{"formula": "KLiZrF6", "sg": "P312", "xc": "PBEsol", "theoretical energy gap [eV]": 7.2}